| Compound | Space group | Method | Magnetic moment per atom [μ_B/atom] |
|---|---|---|---|
| tetragonal Tl2CdSnTe4 | I-42m | r²SCAN+rVV10 | 0.0 |
| monoclinic ZrSn2S6 | P2_1/m | r²SCAN | 0.0 |